Relaxed structures from a DFT study of Au on Si's site at the 90° Shockley partial in Si (Fd-3m)

They can include metastable forms and reference structures, such as a clean host or a free molecule. Learned potentials proposed many of the starting structures, and made any amorphous part.

The defect in the dipole's cell (AuSi575, charge +1), relaxed in r2SCAN:
576
Lattice="18.8433 -18.9121 -0.0004 21.0148 18.9121 -0.0003 0 0 15.3992" pbc="T T T"
Si 16.466 -12.98 0.035
Si 23.084 -12.991 0.046
Si 18.68 -12.196 0.035
Si 25.257 -12.156 0.042
Si 11.935 -9.842 0.026
Si 18.643 -9.836 0
Si 7.476 -6.652 0.047
Si 9.706 -5.785 0.046
Si 31.848 -2.949 0.035
Si 30.751 3.387 0.038
Si 30.732 5.802 0.031
Si 32.96 6.674 0.036
Si 26.262 9.052 0.009
Si 21.788 9.849 0.003
Si 28.497 9.861 0.028
Si 15.176 12.158 0.005
Si 21.755 12.211 0.031
Si 17.35 12.994 0.018
Si 23.971 12.998 0.043
Si 21.007 -16.151 0.091
Si 16.572 -15.339 0.066
Si 9.694 -3.37 0.069
Si 5.069 -2.749 0.102
Si 38.004 -0.389 0.121
Si 35.777 0.419 0.133
Si 35.38 2.769 0.065
Si 8.648 2.898 0.132
Si 4.343 3.567 0.099
Si 17.258 15.345 0.053
Si 23.871 15.36 0.08
Si 19.434 16.159 0.067
Si 2.481 0.402 0.173
Si 31.54 -0.658 0.318
Si 4.737 -0.393 0.253
Si 9.086 0.62 0.535
Si 29.393 -0.565 1.287
Si 11.355 0.63 1.433
Si 15.744 -0.393 1.704
Si 13.148 -3.471 1.83
Si 26.47 -3.533 1.849
Si 28.69 -2.793 1.756
Si 15.447 -2.738 1.832
Si 18.008 0.393 1.778
Si 18.29 2.743 1.832
Si 11.775 2.912 1.79
Si 13.988 3.602 1.812
Si 14.05 5.942 1.848
Si 15.3 -9.829 1.926
Si 21.952 -9.838 1.925
Si 28.52 -9.791 1.873
Si 17.53 -9.05 1.919
Si 24.15 -9.026 1.917
Si 30.725 -6.751 1.865
Si 17.562 -6.686 1.884
Si 24.178 -6.676 1.887
Si 32.928 -6 1.936
Si 13.087 -5.85 1.881
Si 19.796 -5.899 1.883
Si 26.386 -5.885 1.863
Si 19.909 -3.536 1.853
Si 22.152 -2.737 1.857
Si 22.56 -0.4 1.873
Si 24.917 0.352 1.933
Si 25.034 2.721 1.899
Si 20.528 3.545 1.853
Si 27.319 3.461 1.865
Si 20.635 5.906 1.882
Si 27.362 5.855 1.902
Si 29.612 6.642 1.945
Si 16.258 6.705 1.872
Si 22.87 6.692 1.897
Si 9.687 6.804 1.867
Si 16.281 9.049 1.903
Si 22.902 9.059 1.923
Si 11.897 9.838 1.87
Si 25.133 9.845 1.932
Si 18.479 9.852 1.915
Si 18.443 12.207 1.946
Si 17.696 -16.139 2.004
Si 19.896 -15.348 2.009
Si 13.108 -13.002 1.962
Si 19.788 -12.99 1.968
Si 15.33 -12.199 1.955
Si 21.988 -12.196 1.965
Si 10.821 -9.018 1.952
Si 10.829 -6.615 1.958
Si 6.321 -5.887 1.978
Si 32.884 -3.681 1.976
Si 6.246 -3.513 2.015
Si 35.012 -2.768 1.982
Si 8.467 -2.648 2.029
Si 31.991 2.665 1.978
Si 5.439 2.768 2.035
Si 34.2 3.54 1.979
Si 7.569 3.661 2.044
Si 7.508 5.994 1.974
Si 29.616 9.044 1.95
Si 25.109 12.219 1.963
Si 20.641 13.002 1.96
Si 20.536 15.36 1.995
Si 22.735 16.152 2.011
Si 1.411 -0.399 2.094
Si 34.78 -0.406 2.074
Si 32.564 0.341 2.143
Si 39.019 0.411 2.075
Si 5.805 0.42 2.203
Si 8.084 -0.311 2.394
Si 12.374 -0.304 3.426
Au 29.271 0.467 3.461
Si 14.668 0.408 3.604
Si 29.611 -3.657 3.737
Si 12.025 -2.646 3.746
Si 19.085 -0.402 3.704
Si 21.342 0.4 3.723
Si 14.998 2.752 3.728
Si 10.774 3.761 3.74
Si 25.226 -9.82 3.847
Si 20.844 -9.064 3.846
Si 14.178 -9.036 3.847
Si 27.423 -9.039 3.799
Si 14.201 -6.659 3.811
Si 20.867 -6.709 3.813
Si 27.422 -6.716 3.79
Si 29.625 -5.981 3.775
Si 16.453 -5.898 3.803
Si 23.078 -5.923 3.811
Si 23.159 -3.578 3.788
Si 16.55 -3.536 3.763
Si 18.811 -2.753 3.769
Si 25.37 -2.833 3.798
Si 28.468 2.712 3.81
Si 21.615 2.753 3.775
Si 17.222 3.537 3.758
Si 23.878 3.537 3.789
Si 17.326 5.894 3.793
Si 23.978 5.903 3.818
Si 10.779 6.066 3.779
Si 12.996 6.75 3.776
Si 19.541 6.695 3.807
Si 26.23 6.674 3.817
Si 12.997 9.072 3.79
Si 19.573 9.056 3.837
Si 15.199 9.836 3.832
Si 21.789 9.847 3.85
Si 21.008 -16.152 3.942
Si 16.554 -15.348 3.921
Si 16.454 -12.989 3.888
Si 23.083 -12.991 3.896
Si 18.669 -12.207 3.887
Si 25.257 -12.156 3.892
Si 11.943 -9.828 3.876
Si 18.631 -9.848 3.85
Si 7.478 -6.655 3.897
Si 9.707 -5.787 3.895
Si 9.697 -3.371 3.918
Si 31.779 -2.881 3.874
Si 35.356 2.763 3.923
Si 30.777 3.446 3.881
Si 4.343 3.567 3.949
Si 30.753 5.847 3.874
Si 32.976 6.694 3.884
Si 26.259 9.058 3.851
Si 28.498 9.857 3.878
Si 15.168 12.168 3.868
Si 21.756 12.209 3.88
Si 17.343 13 3.874
Si 23.972 12.997 3.892
Si 17.245 15.353 3.911
Si 23.872 15.359 3.93
Si 19.423 16.163 3.927
Si 5.07 -2.749 3.953
Si 31.421 -0.582 3.958
Si 25.828 -0.55 4
Si 37.953 -0.391 4.013
Si 2.482 0.402 4.028
Si 35.697 0.408 4.047
Si 8.649 2.898 3.982
Si 4.738 -0.393 4.104
Si 9.092 0.62 4.385
Si 28 -0.486 5.219
Si 11.362 0.629 5.281
Si 28.54 -2.787 5.611
Si 15.743 -0.395 5.555
Si 18.006 0.391 5.626
Si 11.778 2.912 5.638
Si 28.518 -9.793 5.721
Si 30.722 -6.764 5.693
Si 17.549 -6.697 5.736
Si 24.14 -6.718 5.743
Si 26.348 -5.978 5.729
Si 13.085 -5.853 5.732
Si 19.779 -5.912 5.734
Si 26.393 -3.656 5.718
Si 19.878 -3.552 5.705
Si 13.148 -3.473 5.68
Si 22.107 -2.753 5.708
Si 15.447 -2.741 5.681
Si 22.32 -0.397 5.682
Si 24.541 0.389 5.707
Si 18.286 2.741 5.681
Si 24.957 2.734 5.717
Si 20.522 3.544 5.7
Si 27.257 3.494 5.691
Si 13.992 3.6 5.66
Si 14.052 5.94 5.696
Si 20.634 5.905 5.73
Si 27.334 5.874 5.744
Si 16.26 6.702 5.721
Si 22.867 6.695 5.743
Si 9.687 6.802 5.715
Si 11.897 9.828 5.709
Si 13.088 -13.017 5.817
Si 19.781 -12.998 5.818
Si 15.314 -12.212 5.808
Si 21.98 -12.209 5.816
Si 21.937 -9.856 5.777
Si 15.29 -9.841 5.777
Si 17.52 -9.06 5.771
Si 24.132 -9.057 5.771
Si 10.816 -9.023 5.803
Si 10.828 -6.619 5.809
Si 32.901 -5.959 5.782
Si 6.322 -5.887 5.827
Si 32.834 -3.621 5.825
Si 34.973 -2.751 5.83
Si 31.941 2.676 5.836
Si 34.172 3.521 5.841
Si 7.508 5.993 5.823
Si 29.599 6.629 5.796
Si 16.282 9.046 5.751
Si 29.612 9.035 5.804
Si 22.902 9.06 5.772
Si 25.133 9.846 5.78
Si 18.478 9.852 5.764
Si 18.441 12.208 5.795
Si 25.11 12.218 5.811
Si 20.641 13 5.809
Si 20.535 15.357 5.845
Si 17.691 -16.143 5.854
Si 19.891 -15.354 5.858
Si 6.249 -3.514 5.864
Si 8.47 -2.649 5.879
Si 1.412 -0.401 5.946
Si 34.517 -0.418 5.93
Si 39.02 0.41 5.93
Si 5.441 2.768 5.885
Si 7.571 3.661 5.894
Si 22.734 16.15 5.861
Si 32.159 0.303 6.015
Si 5.81 0.42 6.052
Si 8.089 -0.311 6.243
Si 12.377 -0.304 7.277
Si 27.718 0.371 7.383
Si 29.6 -3.686 7.537
Si 14.67 0.407 7.457
Si 27.422 -6.745 7.65
Si 29.621 -6.006 7.592
Si 23.163 -3.551 7.639
Si 16.539 -3.543 7.618
Si 18.797 -2.758 7.627
Si 25.372 -2.763 7.623
Si 12.027 -2.646 7.597
Si 19.044 -0.404 7.58
Si 21.281 0.408 7.612
Si 28.332 2.675 7.625
Si 14.998 2.751 7.579
Si 21.596 2.757 7.632
Si 17.222 3.534 7.609
Si 23.858 3.545 7.64
Si 10.777 3.76 7.589
Si 17.327 5.89 7.641
Si 10.781 6.065 7.628
Si 12.998 6.749 7.624
Si 12.997 9.072 7.635
Si 16.45 -12.993 7.738
Si 23.082 -12.996 7.747
Si 18.665 -12.209 7.736
Si 25.256 -12.163 7.743
Si 11.924 -9.853 7.727
Si 18.629 -9.849 7.701
Si 25.224 -9.83 7.7
Si 14.163 -9.052 7.698
Si 20.843 -9.06 7.697
Si 27.424 -9.061 7.656
Si 7.478 -6.655 7.747
Si 14.191 -6.671 7.662
Si 20.866 -6.702 7.665
Si 16.443 -5.907 7.656
Si 23.076 -5.905 7.663
Si 9.707 -5.787 7.746
Si 25.522 -0.399 7.651
Si 30.696 3.365 7.739
Si 30.704 5.787 7.734
Si 23.971 5.91 7.669
Si 19.541 6.694 7.657
Si 26.222 6.686 7.672
Si 32.939 6.658 7.737
Si 19.574 9.054 7.685
Si 26.255 9.064 7.704
Si 15.196 9.843 7.673
Si 21.789 9.846 7.699
Si 28.496 9.858 7.729
Si 15.159 12.18 7.701
Si 21.758 12.208 7.729
Si 17.336 13.007 7.717
Si 23.973 12.996 7.74
Si 21.007 -16.154 7.79
Si 16.55 -15.354 7.77
Si 9.698 -3.371 7.768
Si 31.744 -2.866 7.761
Si 5.073 -2.751 7.8
Si 37.9 -0.397 7.826
Si 35.349 2.757 7.77
Si 8.652 2.897 7.831
Si 4.343 3.563 7.799
Si 17.229 15.361 7.753
Si 23.875 15.356 7.777
Si 19.413 16.162 7.767
Si 2.489 0.4 7.873
Si 35.613 0.393 7.851
Si 4.744 -0.395 7.952
Si 31.245 -0.589 8.079
Si 9.097 0.619 8.235
Si 28.99 -0.611 9.049
Si 11.366 0.63 9.133
Si 15.732 -0.395 9.418
Si 30.722 -6.758 9.532
Si 26.412 -3.593 9.538
Si 13.145 -3.474 9.533
Si 28.62 -2.889 9.47
Si 15.443 -2.741 9.537
Si 17.988 0.394 9.501
Si 18.281 2.742 9.538
Si 11.779 2.912 9.49
Si 13.993 3.6 9.512
Si 14.053 5.94 9.546
Si 15.289 -9.841 9.627
Si 21.942 -9.849 9.626
Si 28.522 -9.802 9.576
Si 17.519 -9.059 9.621
Si 24.138 -9.044 9.619
Si 17.549 -6.696 9.587
Si 24.155 -6.701 9.587
Si 32.909 -5.972 9.629
Si 13.082 -5.855 9.583
Si 19.779 -5.909 9.587
Si 26.36 -5.931 9.564
Si 19.879 -3.549 9.559
Si 22.108 -2.746 9.563
Si 22.324 -0.39 9.552
Si 24.545 0.422 9.576
Si 24.945 2.759 9.575
Si 20.516 3.547 9.56
Si 27.246 3.509 9.559
Si 20.631 5.907 9.584
Si 27.327 5.883 9.599
Si 16.262 6.699 9.567
Si 22.864 6.697 9.598
Si 9.689 6.796 9.568
Si 16.283 9.043 9.591
Si 22.901 9.061 9.624
Si 11.897 9.831 9.552
Si 18.48 9.85 9.611
Si 25.13 9.851 9.633
Si 18.441 12.207 9.636
Si 17.693 -16.144 9.698
Si 19.893 -15.353 9.706
Si 13.086 -13.017 9.664
Si 19.783 -12.996 9.666
Si 15.314 -12.211 9.656
Si 21.982 -12.204 9.665
Si 10.813 -9.025 9.654
Si 10.826 -6.62 9.659
Si 6.322 -5.888 9.677
Si 32.842 -3.64 9.671
Si 6.25 -3.515 9.713
Si 34.977 -2.756 9.685
Si 8.47 -2.649 9.728
Si 38.999 0.405 9.745
Si 31.945 2.664 9.688
Si 5.442 2.766 9.733
Si 34.172 3.523 9.684
Si 7.571 3.659 9.743
Si 7.51 5.99 9.674
Si 29.592 6.63 9.652
Si 29.61 9.035 9.654
Si 25.109 12.221 9.663
Si 20.641 12.999 9.655
Si 20.535 15.357 9.685
Si 22.735 16.148 9.704
Si 1.4 -0.404 9.774
Si 34.589 -0.412 9.82
Si 5.814 0.42 9.899
Si 32.294 0.315 9.951
Si 8.092 -0.312 10.091
Si 12.376 -0.303 11.135
Si 28.036 0.328 11.091
Si 14.67 0.409 11.322
Si 29.646 -3.735 11.413
Si 12.025 -2.645 11.449
Si 19.059 -0.401 11.443
Si 25.749 -0.394 11.386
Si 28.395 2.664 11.449
Si 14.998 2.754 11.434
Si 10.775 3.758 11.44
Si 18.637 -9.841 11.55
Si 25.226 -9.825 11.548
Si 20.852 -9.051 11.546
Si 14.168 -9.048 11.548
Si 27.422 -9.048 11.501
Si 14.195 -6.667 11.513
Si 20.881 -6.691 11.513
Si 27.423 -6.728 11.488
Si 29.639 -6.04 11.458
Si 16.447 -5.903 11.508
Si 23.095 -5.889 11.508
Si 16.544 -3.54 11.471
Si 23.198 -3.531 11.482
Si 18.803 -2.754 11.482
Si 25.419 -2.74 11.461
Si 21.303 0.41 11.483
Si 21.601 2.761 11.489
Si 17.223 3.536 11.467
Si 23.86 3.554 11.504
Si 17.326 5.893 11.494
Si 23.969 5.916 11.528
Si 10.781 6.063 11.482
Si 19.542 6.693 11.513
Si 26.22 6.69 11.526
Si 12.996 6.752 11.471
Si 12.996 9.075 11.482
Si 19.573 9.053 11.536
Si 15.202 9.828 11.516
Si 15.173 12.157 11.541
Si 21.01 -16.153 11.637
Si 16.558 -15.347 11.615
Si 16.456 -12.987 11.585
Si 23.084 -12.993 11.595
Si 18.672 -12.202 11.585
Si 25.257 -12.16 11.592
Si 11.929 -9.847 11.576
Si 7.477 -6.654 11.598
Si 9.707 -5.786 11.596
Si 9.697 -3.371 11.619
Si 31.784 -2.892 11.619
Si 5.071 -2.751 11.647
Si 35.36 2.762 11.616
Si 30.73 3.386 11.589
Si 4.345 3.565 11.647
Si 30.719 5.8 11.584
Si 32.95 6.667 11.587
Si 26.255 9.067 11.557
Si 21.79 9.842 11.553
Si 28.496 9.86 11.58
Si 21.757 12.206 11.578
Si 17.346 12.999 11.564
Si 23.972 12.994 11.592
Si 17.249 15.352 11.597
Si 23.873 15.356 11.626
Si 19.427 16.16 11.614
Si 37.956 -0.393 11.681
Si 2.485 0.401 11.706
Si 35.703 0.406 11.706
Si 8.649 2.897 11.682
Si 4.74 -0.395 11.791
Si 31.335 -0.61 11.963
Si 9.09 0.619 12.086
Si 29.083 -0.599 12.938
Si 11.356 0.63 12.985
Si 28.663 -2.878 13.321
Si 15.75 -0.394 13.276
Si 11.776 2.912 13.341
Si 28.52 -9.793 13.423
Si 30.736 -6.775 13.397
Si 17.56 -6.689 13.436
Si 24.169 -6.689 13.435
Si 13.085 -5.852 13.433
Si 19.793 -5.899 13.434
Si 26.375 -5.916 13.411
Si 26.448 -3.576 13.385
Si 13.148 -3.472 13.383
Si 19.904 -3.539 13.407
Si 15.447 -2.739 13.389
Si 22.142 -2.734 13.407
Si 22.448 -0.386 13.376
Si 18.018 0.392 13.368
Si 24.724 0.402 13.365
Si 18.291 2.743 13.394
Si 24.989 2.752 13.415
Si 20.53 3.542 13.422
Si 27.284 3.494 13.391
Si 13.988 3.606 13.362
Si 14.049 5.947 13.397
Si 20.636 5.903 13.441
Si 27.345 5.873 13.437
Si 16.26 6.703 13.419
Si 9.686 6.802 13.417
Si 16.282 9.045 13.445
Si 11.902 9.821 13.41
Si 17.702 -16.138 13.546
Si 13.099 -13.008 13.513
Si 19.79 -12.99 13.515
Si 15.325 -12.203 13.506
Si 21.988 -12.197 13.514
Si 15.297 -9.833 13.476
Si 21.949 -9.841 13.475
Si 17.528 -9.052 13.47
Si 10.817 -9.021 13.503
Si 24.145 -9.035 13.467
Si 10.828 -6.617 13.509
Si 32.932 -6.009 13.47
Si 6.32 -5.886 13.527
Si 32.896 -3.69 13.503
Si 35.011 -2.766 13.53
Si 31.975 2.668 13.536
Si 34.194 3.534 13.534
Si 7.508 5.992 13.523
Si 29.603 6.635 13.501
Si 22.87 6.689 13.461
Si 29.614 9.038 13.504
Si 22.902 9.057 13.48
Si 25.132 9.844 13.488
Si 18.48 9.85 13.461
Si 18.444 12.205 13.487
Si 25.108 12.218 13.516
Si 20.644 12.999 13.505
Si 20.54 15.356 13.536
Si 19.9 -15.347 13.554
Si 6.245 -3.513 13.563
Si 8.466 -2.648 13.578
Si 1.43 -0.399 13.625
Si 39.049 0.416 13.593
Si 5.439 2.767 13.583
Si 7.569 3.66 13.593
Si 22.738 16.15 13.555
Si 34.678 -0.411 13.651
Si 5.8 0.419 13.748
Si 32.42 0.329 13.767
Si 8.081 -0.312 13.941
Si 12.369 -0.304 14.979
Si 28.129 0.342 14.966
Si 14.659 0.411 15.161
Si 27.43 -6.715 15.341
Si 29.647 -6.028 15.314
Si 29.675 -3.72 15.269
Si 16.555 -3.535 15.317
Si 23.219 -3.523 15.332
Si 18.819 -2.75 15.327
Si 25.446 -2.731 15.31
Si 12.023 -2.645 15.297
Si 19.137 -0.403 15.293
Si 25.849 -0.395 15.267
Si 21.427 0.39 15.34
Si 21.637 2.747 15.342
Si 28.423 2.674 15.301
Si 14.995 2.755 15.28
Si 17.218 3.541 15.313
Si 10.773 3.761 15.29
Si 17.323 5.898 15.344
Si 10.778 6.066 15.33
Si 12.995 6.755 15.328
Si 12.995 9.078 15.345
Si 25.228 -9.82 15.397
Si 14.173 -9.042 15.396
Si 20.858 -9.045 15.395
Si 27.424 -9.038 15.351
Si 14.2 -6.662 15.361
Si 20.891 -6.685 15.362
Si 16.454 -5.898 15.355
Si 23.106 -5.881 15.356
Si 23.905 3.514 15.365
Si 23.989 5.888 15.383
Si 19.539 6.698 15.361
Si 26.239 6.664 15.377
Si 19.572 9.058 15.387
Si 15.202 9.829 15.374
